MgO [Fm3̄m], V_O–V_O complex, minimum-energy configuration at every charge state / hybrid DFT (HSE06) (remark: the supercell may bias an open shell's anisotropy; not checked against measurements) / (+1/0) charge transition level above the VBM at -1.5% hydrostatic volume change 4.028 eV / (+1/0) charge transition level above the VBM at +1.5% hydrostatic volume change 4.039 eV / charge transition level ε(+1/0) relative to the VBM at -2% biaxial strain in the (001) plane, most favorable defect orientation 3.985 eV / charge transition level ε(+1/0) relative to the VBM at +2% biaxial strain in the (001) plane, most favorable defect orientation 4.016 eV / thermodynamic transition level (+1/0) relative to the valence band maximum, uniaxial stress along [110] giving -1% strain, energetically preferred orientation 4.009 eV / thermodynamic transition level (+1/0) relative to the valence band maximum, uniaxial stress along [110] giving +1% strain, energetically preferred orientation 3.992 eV
zinc-blende SiGe [F4̄3m], point defect Se_Si, ordered alloy, lowest-energy configuration for each charge state / hybrid DFT (HSE06) (remark: not checked against measurements) / (+1/0) charge transition level above the VBM at -1.5% hydrostatic volume change 0.758 eV / (+1/0) charge transition level above the VBM at +1.5% hydrostatic volume change 0.761 eV / Fermi level above E_V at which the stable charge state changes between +1 and 0, with -2% biaxial strain in the (001) plane 0.638 eV / Fermi level above E_V at which the stable charge state changes between +1 and 0, with +2% biaxial strain in the (001) plane 0.571 eV / (+1/0) charge transition level above the VBM at -1% strain under uniaxial stress along [110] 0.685 eV / (+1/0) charge transition level above the VBM at +1% strain under uniaxial stress along [110] 0.715 eV